DFT results

Q: What does LAK with a full core hole on r2SCAN geometries give for the mean spectrum of 64 random O atoms in Ga₂O₃ in the amorphous phase (defect-free, 1 eV broadening, energy axis calibrated against the measured ZnO peak) (remark: not checked against measurements; a learned potential made the glass)?
A: The O K-edge XAS cross section at the maximum of the sole peak is 1.07 Mb.

Q: What does PBEsol give for the [12̄10] symmetric tilt grain boundary with (101̄1) boundary plane in hcp Ru (loaded normal to the GB at 0 K, lateral dimensions fixed, 28-site bicrystal, minimum width 2.7 Å, GB spacing 14 Å, 450 eV cutoff, strain relative to the clean bicrystal length, tension positive) (remark: not fully relaxed)?
A: The normal stress at 13.5% strain is 29.0 GPa and the normal stress at 15% strain is 29.2 GPa.

Task: estimate the HISS + transition-state theory with a kT/h prefactor result for an O vacancy near the interface of amorphous SiO2 on monolayer MoS2 (3.2 Å into the amorphous SiO2 from interface 1, total charge 0, reaction: Si-Si + H2O → Si-OH + H-Si) (remark: one path at one site in one model; an end point may not be fully relaxed; may include a change elsewhere in the stack; the reactants have a lower arrangement; not checked against measurements).
Answer: log10 kf (kf in s⁻¹, ZPE-corrected) at 125 °C -1.7 and log10 kf (kf in s⁻¹, ZPE-corrected) at 400 °C 4.5

Task: estimate the HSE06 result for O-site S (SO) in HfZrO₄ (hafnium zirconium oxide) (#7) (O site, CN = 2 Hf + 2 Zr, ⟨d⟩ = 2.19 Å, M = 1 μB (q = +5) and 0 μB (q = +4), metastable geometry for q = +5) (remark: it has rearranged away from the named sites; one charge is never the lowest (negative U); an unsure charge correction; a lower structure may be missing; the host also self-traps holes; such energies were too low in their lab check).
Answer: vertical valence-band-to-defect transition energy, initial charge +5 1.28 eV

Q: What does r2SCAN+rVV10//rev-vdW-DF2 give for chd* → cyclo[CH₂CHCHCHCHCH]* + H* on Mo(110) at an I precoverage of 5.3 nm⁻² (1.12 nm² cell, chd: 1,3-cyclohexadiene) (remark: the same calculation in rev-vdW-DF2 missed its lab check on clean surfaces' barriers; the layer rearranges into a higher form than its reference, and a lower one may exist; any barrier to entering the layer is left out)?
A: The apparent activation energy relative to the gas-phase reactant is -0.41 eV.

Q: What does optB86b-vdW on r2SCAN geometries give for Na diffusing by the vacancy mechanism in Au-Al compound AuAl₂ (#225) (on the Al sublattice, in a pair with one Al vacancy) (remark: not checked against measurements; activation energies built on it missed their lab check)?
A: The migration energy for three-dimensional diffusion is 0.94 eV and the energy of the highest solute–vacancy exchange transition state above the lowest-energy solute–vacancy pair is 0.09 eV.

Q: What does PBEsol give for the band of the Si-N stretch of NH2 bonded to Si (mixed with the motion of the slab's own bonds; one mode per cell) at the reacting site after the step N-HfCl3* + N2H4 → N-HfCl2(NHNH2)* + HCl (earlier: HfCl4 binds at N-H and loses Cl as HCl) on (0001)-oriented β-Si₃N₄ with 6.0 NH₂ and 6.0 NH surface species per nm² (1.5 nm² surface cell) (remark: such values missed their lab check in r2SCAN+rVV10; the product may have lower forms)?
A: The harm. freq. is 879 cm-1.

Q: What does HSE06 give for Si-site Pt (PtSi) in 4H-SiC (#186) (4H polytype, charge +1, spin 1/2, on the hexagonal site of Si, about Cs symmetry, nucleus: Si with 4 C at 1.87 to 1.88 Å, 3.14 Å from the atom with the most spin, mean of 2 alike) (remark: the isotropic part lacks core polarization)?
A: The ²⁹Si principal hyperfine coupling constant (smallest in magnitude) is -12.8 MHz, the middle principal silicon-29 HFC value by magnitude is -13.5 MHz and the largest-magnitude principal value of the ²⁹Si hyperfine tensor is -17.8 MHz.

Q: What does r2SCAN ΔSCF give for a Ti atom (bonded to 3 O at 1.92 to 2.19 Å and 3 N at 2.12 to 2.25 Å; bonded to the added O; 0.4 Å outside the electrode's outer plane) at O on N's site (0.3 Å into the electrode from the electrode's outer plane) in a stack of monoclinic HfO₂(010) sandwiched between TiN(001) electrodes with an excess of 7.5 O atoms/nm² (remark: atoms' shifts narrowly missed their lab check; one small model of the interface)?
A: The defect-induced shift in the Ti 2p binding energy of the same atom is 0.16 eV.

Q: What does r2SCAN on HSE06 geometries give for Si on Hf's site next to Ta on Hf's site in HfO2 (Pca21) (charge -2, spin 1/2, about C1 symmetry, nucleus: O with 2 Hf at 2.01 to 2.21 Å and 1 Ta at 2.09 Å, 2.09 Å from the atom with the most spin) (remark: the electron may be partly the host's own)?
A: The atomic spin population (Voronoi partitioning) is 0.031 electrons.

Task: estimate the r²SCAN result for Si-site P complexed with a vacant Si site (PSi–VSi) in ZrSiO₄ (#141) (charge -3, Cs symmetry, local vibrational mode: the only one) (remark: its lab check passed, but had no case like this; may lie within the host's longitudinal optical band).
Answer: harm. freq. 1138 cm-1

Task: estimate the PBEsol (partly with r2SCAN force constants) + T-matrix result for Si-site Mn (MnSi) in zinc-blende GeSi (ordered host lattice, charge-neutral defect, N↑ − N↓ = 3) (remark: not checked against measurements; leaves out scattering by the defect's spin or reorientation; rough, as its electronic state depends on the k-points; the real, disordered material conducts heat much less well).
Answer: lowest phonon scattering resonance frequency (sharp or broad) from phase-shift analysis 1.5 THz